Formula  Symmetry  Method  Remark  ΔH_mix relative to In4GaP5 (R3m) and Al4GaP5 (R3m) [meV/atom]
Al7InGa2P10  Pm  HSE03  doubtful: it includes the strain energy of another functional's geometry  4.360